First-principles data

As measured, unstrained ZnO (hexagonal, P63mc) has a band gap of 3.35 eV. Within DD-r²SCANH, wurtzite zinc monoxide (under biaxial strain of +1.2% in the (101̄0) plane) is found to have a calculated band gap of 3.23 eV. Sc₆InN₇ (Immm, no. 71) was studied in MACE-MPA-0 (machine-learned potential) (remark: without LO-TO splitting), where its highest zone-center phonon equals 617 cm⁻¹.